Simulation summary

Compound  Space group  Case  Method  Ratio of best-axis to polycrystalline power factor (p-type)
NaCuTe  P4/nmm  temperature: 600, doping: 20  r2SCAN  1.49